{"compound": "HfZr2PtTe8", "space_group": "P3m1", "system": "Sb substituting for Te (site 3 of 8), 1 in 32", "method": "rVV10", "substitution energy [eV]": 1.2}
{"compound": "TiRh₈", "space_group": "I4/mmm, No. 139", "system": "(110) surface plane, 17.1 Å film", "method": "r²SCAN", "surface energy [J/m²]": 2.4}